With r²SCAN+D3(BJ), we obtain for a gallium-on-tin substitution (site 3 of 4) in TaSn4S7Se3 (space group P3m1) (sublattice concentration 1/12) an a-axis lattice constant of 3.625 Å, a unit-cell edge length c of 30.18 Å, an avg. dopant–NN distance (6 neighbors) of 2.538 Å and a lattice volume change on a per-atom basis of -1.163 %. With GGA-PBEsol, we obtain for Cd3ZnSe2Te2 (space group Amm2) a theoretical maximum gap around the Fermi energy of 0.397 eV and a theoretical HOMO-LUMO energy gap ΔE_HL of 0.397 eV. With GGA-PBEsol, we obtain for a niobium-on-yttrium substitution in fergusonite-type yttrium orthovanadate (sublattice concentration 1/4) (remark: doubtful: it relaxed to a cell whose proportions differ from the given one's by over 8%) a substitution energy E_sub of 4.4 eV. With r²SCAN+rVV10, we obtain for Pb substituting for Bi (site 2 of 3) in AgBi3O4Br2 (space group Amm2) (1 in 9) a substitution energy E_sub of 1.1 eV. Calculations on the (100) surface of FePtCu (space group Imm2) (6.7 Å film) with GGA-PBEsol yield an E_vac − E_F of 4.7 eV. Calculations on the (001) surface of ZrPdGe (space group Pnma) (3.8 Å film) with HSE (remark: doubtful: it includes the strain energy of another functional's geometry) yield a surface formation energy of 2.1 J m⁻². Calculations on ZrSbSe (space group Immm) with r²SCAN yield a bulk modulus of 83 GPa. Calculations on MgGaAlSe3Te (space group P1) with GGA-PBEsol yield a theoretical maximum gap around the Fermi energy of 1.851 eV and a theoretical HOMO-LUMO energy gap ΔE_HL of 1.851 eV. With TM, we obtain for Cr2Ag2SbS6 (space group C2/m) (remark: doubtful: the gap is so narrow that the bands may be inverted) an electron effective mass m* of 0.47 m₀. Calculations on VPtSe3Te (space group Pm) with HSE06+D3(BJ) yield a net magnetization of 0.2 μB per atom. With mBEEF, we obtain for BaSrTaNbO6 (space group F-43m) a V/N of 13 Å^3/atom. Calculations on HfTaW2Si2 (space group Fmm2) with r²SCAN yield a density of states within about 0.4 eV of the Fermi energy of 0.623 states/eV per atom. With HSE06+D3(BJ), we obtain for a nanosheet of W3Mo2S6Se4 (space group Cm) (2-layer) a theoretical minimum vertical band gap of 2.083 eV. Calculations on NbWCo4 (space group F-43m) with HISS yield a net magnetization of 1.3 μB per atom. Calculations on a neutral Zr-on-Pd antisite (site 2 of 3) in Zr3Pd5 (space group P4/mmm) (32-atom cell, Zr-rich) with GGA-PBEsol yield a defect formation energy of 1.0 eV. Calculations on the (001) surface plane of NaScGe2O6 (space group C2/c) (5.3 Å thick film) with GGA-PBEsol yield a surface formation energy of 1.1 J m⁻².